DFT results

With PBEsol ΔSCF on r²SCAN+rVV10 geometries, we obtain for a surface O atom (bonded to Si, and to In of the adsorbate; 0.3 Å below the adsorbate-free surface's top heavy atom) beside the adsorbed product of the step O-InMe2* → O-In(CH2)* + CH4 (earlier: InMe3 binds at O-H and loses Me as CH4) on α-cristobalite SiO₂ (101) with silanol number αOH = 4.9 nm⁻² (single silanols) (at a coverage of 0.61/nm²) (remark: its lab check passed, but had no case like this; the product may have lower forms) a core-level O 1s binding energy (from the vacuum level of the adsorbate-free surface, calibrated to one measured line) of 536.66 eV and a core-level O 1s binding-energy shift (relative to the substrate's own line) of -1.28 eV.

With ωB97M-V/SMD//B3LYP-D4, we obtain for the third transition state in the aqueous cleavage of the Si-As bond of SiH2(OH)-AsH2 (a cluster model of arsenic-doped silicon) by NH2O⁻ (3 further explicit waters, etchant at 1 mol/L, associative path; at this point: H transfer) an intrinsic atomic orbital charge on the central Si of 1.34 e and an intrinsic atomic orbital charge on the leaving As of -0.42 e.